[ωB97M-V//ωB97X-D3(BJ)] gaseous Co(CO)(NO)⁺, doublet, cation of: carbonyl(nitrosyl)cobalt (remark: spin-contaminated): electronic energy of the quartet relative to the doublet = 0.15 eV
[r2SCAN+rVV10 with HSE06 band edges] hexagonal cadmium sulphide, point defect Al_Cd (remark: this method missed its lab check): highest stable charge = 1 e, lowest stable charge = 0.00 e
[DD-PBE0 + transition-state theory with r2SCAN prefactors] an O vacancy holding two H in amorphous In-Ga-Zn oxide (In:Ga:Zn = 3:1:2), mean over sites (remark: a learned potential made the glass; not checked against measurements; in r2SCAN it would probably ionise first at some sites): log10 of the lowest-barrier hop's rate per second (charge 0, H moves among the metals, at 100 °C) = 2.7, log10 of the lowest-barrier hop's rate per second (charge 0, H moves among the metals, at 250 °C) = 5.5, log10 of the lowest-barrier hop's rate per second (charge 0, H moves among the metals, at 400 °C) = 7.1
[rev-vdW-DF2] MoOCp adsorbed on Mo(110) (remark: this method missed its lab check): formation energy (against Mo(s), CH4(g), H2O(g) and H2(g)) = 2.94 eV
[r²SCAN] m-hafnia, H_i-V_O complex, charge -2, at a 4-fold site of O, C1 symmetry, local vibrational mode: the 2nd highest of 3: share of the mode's kinetic energy (on the defect's H) = 0.96, share of the mode's kinetic energy (on an O 2.23 Å from the defect's H) = 0.02
[scalar-relativistic r2SCAN] isolated system of one neutral zirconium atom and one neutral palladium atom, lowest electronic state found: highest occupied orbital energy (0.7 Å apart) = -4.09 eV, highest occupied orbital energy (0.8 Å apart) = -3.97 eV, highest occupied orbital energy (0.9 Å apart) = -3.84 eV, highest occupied orbital energy (1 Å apart) = -3.86 eV, highest occupied orbital energy (1.1 Å apart) = -3.87 eV, highest occupied orbital energy (1.2 Å apart) = -3.85 eV
[rev-vdW-DF2] the reaction Ti(CH3CH(CH3)O)4(NH)* + H* → Ti(CH3CH(CH3)O)3(NH)* + CH3CH(CH3)OH* on N/Ti-terminated TiN(100) (remark: the saddle is only one stage's, and another may be higher; DFT didn't follow the whole path): Ti-O distance in the transition state (breaking bond) = 3.67 Å, O-H distance in the transition state (forming bond) = 0.99 Å, magnitude of the transition state's imaginary frequency (rigid slab) = 56 cm-1, net Bader charge on the adsorbate in the transition state = -0.93 e, zero-point correction to the forward barrier = 0.16 eV
[PBEsol (partly with r2SCAN force constants) + T-matrix and Boltzmann transport] indium phosphide (InP), point defect Ni_i, neutral, 1e20 defects/cm³ (remark: the same calculation in r2SCAN missed its lab check): mean phonon-defect scattering rate from the force-constant change alone (0.5 THz) = 0.024 ns⁻¹, mean phonon-defect scattering rate from the force-constant change alone (1 THz) = 1.1 ns⁻¹, mean phonon-defect scattering rate from the force-constant change alone (1.5 THz) = 41 ns⁻¹, mean phonon-defect scattering rate from the force-constant change alone (2 THz) = 56 ns⁻¹, mean phonon-defect scattering rate from the force-constant change alone (3 THz) = 7.5 ns⁻¹